First-principles data

| compound | case | theory | remark | log10 of the first-order rate coefficient at the high-pressure limit, in s⁻¹, at 200 °C | log10 of the first-order rate coefficient at the high-pressure limit, in s⁻¹, at 300 °C | log10 of the first-order rate coefficient at the high-pressure limit, in s⁻¹, at 400 °C |
|---|---|---|---|---|---|---|
| gas-phase reaction S(OMe)2 → SH(OMe) + HCHO | - | transition-state theory on CCSD(T)//PBE0-D3(BJ) | not checked against measurements | -22.8 | -16.4 | -12.0 |
| gas-phase reaction Zr(NMe2)3(NEt2) → ZrH(NMe2)3 + EtN=CHMe | - | transition-state theory on ωB97M-V//PBE0-D3(BJ) | not checked against measurements; the saddle lies below the separated products | -4.0 | -1.0 | 1.1 |
| gas-phase reaction GeMe3(nBu) → GeHMe3 + C4H8 | C4H8: 1-butene | transition-state theory on CCSD(T)//PBE0-D3(BJ) | not checked against measurements | -29.0 | -21.5 | -16.3 |
| gas-phase reaction Ru(EtCp)Et(CO)2 → Ru(EtCp)H(CO)2 + C2H4 | - | transition-state theory on r²SCAN-D4//PBE0-D3(BJ) | not checked against measurements | -7.8 | -4.1 | -1.4 |
| gas-phase reaction Ge(OiPr)2 → GeH(OiPr) + Me2CO | - | transition-state theory on ωB97M(2)//PBE0-D3(BJ) | not checked against measurements; the saddle lies below the separated products | -2.2 | 0.6 | 2.5 |
| the gas-phase reaction Zr(iBu)(NMe2)3 → ZrH(NMe2)3 + Me2C=CH2 | - | transition-state theory on ωB97M(2)//PBE0-D3(BJ) | not checked against measurements | -0.8 | 1.6 | 3.3 |
| gas-phase reaction AsH2Et → AsH3 + C2H4 | - | transition-state theory on ωB97M-V//PBE0-D3(BJ) | not checked against measurements | -17.3 | -11.9 | -8.0 |
| gas-phase reaction GaH2(NiPr2) → GaH2(NHiPr) + propene | - | transition-state theory on CCSD(T)//PBE0-D3(BJ) | not checked against measurements | -19.0 | -13.3 | -9.3 |
| gas-phase reaction Ti(C5Me5)(NMe2)3 → Ti(C5Me5)H(NMe2)2 + MeN=CH2 | - | transition-state theory on ωB97M(2)//PBE0-D3(BJ) | not checked against measurements | -10.4 | -6.4 | -3.5 |
| gas-phase reaction AsH2(tBu) → AsH + isobutane | - | transition-state theory on ωB97M-V//PBE0-D3(BJ) | not checked against measurements; the products need a change of spin | -9.0 | -5.0 | -2.3 |
| gas-phase reaction Zn(NiPr2)2 → ZnH(NiPr2) + iPrN=CMe2 | - | transition-state theory on PBE0-D3(BJ) | not checked against measurements | -5.6 | -2.3 | 0.1 |
| gas-phase reaction PH2(OEt) → PH2(OH) + C2H4 | - | transition-state theory on ωB97M-V//PBE0-D3(BJ) | not checked against measurements | -15.6 | -10.5 | -6.8 |
| gas-phase reaction B(vinyl)Cl2 → BHCl2 + C2H2 | - | transition-state theory on ωB97M(2)//PBE0-D3(BJ) | not checked against measurements | -15.0 | -10.0 | -6.5 |
| gas-phase reaction CoHCl → Co + HCl | - | transition-state theory on CCSD(T)//PBE0-D3(BJ) | not checked against measurements; a large T1 diagnostic | -11.5 | -7.2 | -4.1 |
| gas-phase reaction GaH2(hmds) → GaH + SiMe3(NHSiMe3) | hmds: bis(trimethylsilyl)amido | transition-state theory on r²SCAN-D4//PBE0-D3(BJ) | not checked against measurements | -11.1 | -6.9 | -3.9 |
| gas-phase reaction TiCp(OiPr)3 → TiCpH(OiPr)2 + Me2CO | - | transition-state theory on r²SCAN-D4//PBE0-D3(BJ) | not checked against measurements | -9.5 | -5.6 | -2.8 |
| gas-phase reaction CdH2 → Cd + H2 | - | transition-state theory on r²SCAN-D4//ωB97M-V | not checked against measurements | -16.7 | -11.2 | -7.3 |
| gas-phase reaction GaH2Ph → GaH + C6H6 | - | transition-state theory on ωB97M-V//PBE0-D3(BJ) | not checked against measurements | -16.3 | -11.1 | -7.4 |
| the gas-phase reaction SeH(CF3) → Se + CHF3 | - | transition-state theory on PBE0-D3(BJ)//ωB97M-V | not checked against measurements; the products need a change of spin | -15.8 | -10.8 | -7.2 |
| gas-phase reaction Hf(MeCp)2Me(OMe) → Hf(MeCp)2HMe + HCHO | - | transition-state theory on CCSD(T)//PBE0-D3(BJ) | not checked against measurements | -15.0 | -10.2 | -6.7 |
| the gas-phase reaction Cu(OiPr) → CuH + Me2CO | - | transition-state theory on ωB97M-V//PBE0-D3(BJ) | not checked against measurements | 2.2 | 4.2 | 5.6 |
| gas-phase reaction Hf(tBu)(NMe2)3 → HfH(NMe2)3 + Me2C=CH2 | - | transition-state theory on PBE0-D3(BJ) | not checked against measurements | -2.5 | 0.2 | 2.2 |
| gas-phase reaction Sn(OiPr)4 → Sn(OH)(OiPr)3 + propene | - | transition-state theory on ωB97M-V//PBE0-D3(BJ) | not checked against measurements | -13.1 | -8.2 | -4.8 |
| gas-phase reaction BH2(NEt2) → BH3 + EtN=CHMe | - | transition-state theory on ωB97M-V//PBE0-D3(BJ) | not checked against measurements; the saddle lies below the separated products | -9.7 | -5.6 | -2.7 |